Simulation summary

At the HSE12 level, a (101)-cut slab of TiHg (t ≈ 14 Å, outermost Hg atoms replaced with Pd) (remark: doubtful) shows a net magnetic moment of 0.7 μB/atom.
At the GGA-PBEsol level, a (110) film of ZrAuGa (about 13 Å thick, with Tl for the outermost Ga) shows a work function of 4.5 eV.
At the BEEF-vdW level, the (11-20) surface of CoPt2Ni2 [R3m] (9.2 Å film) shows a density of states within about 0.2 eV of the Fermi level of 1.406 states/eV per atom, a spin polarisation near the Fermi level of -59.77 % and a largest spin moment on one atom of 1.988 μB.
At the GGA-PBEsol level, Pt4NiAu [P4/mmm] shows a formation energy of 0.0 eV/atom.
According to HSE06, GaAlTe₃ [Cc] has a formation energy of -0.5 eV/atom.
According to EV93, Pb4SnSSe4 [I4/m] (remark: doubtful) has a mean electronic relative permittivity of 17.72 and a long-wavelength refractive index (mean over directions) of 4.209.
According to MS-B86bl, Ti3Pd4In2 [P-3m1] (remark: doubtful: it includes the strain energy of another functional's geometry) has a formation energy of -0.6 eV/atom.
According to GGA-PBEsol, a (100) slab of CuNiO₂ [C2/m] (4.8-Å-thick slab) has a density of states within about 0.2 eV of the Fermi level of 0.544 states/eV per atom, a spin polarisation near the Fermi level of -21.02 % and a largest spin moment on one atom of 1.164 μB.
At the r²SCAN level, a (001) slab of LiFeSn₂O₆ [C2/c] (11.0-Å-thick slab) (remark: not the ground state) shows an ionization energy of 6.8 eV.
At the HSE06 level, a substitutional tellurium impurity at the sulfur site (site 2 of 2) in a sheet of HfS₂Br₂ (substituted fraction x = 1/12) shows an electron affinity of 4.0 eV.
According to DD-r²SCANH, Ba₃Hf₂MnO₉ [P3̄m1] has a net magnetic moment of 0.2 μB/atom.
According to r²SCAN, neutral interstitial hydrogen in La₆UO₁₂ [R3̄] (38-atom supercell, elemental reference states) has a formation energy of 0.0 eV.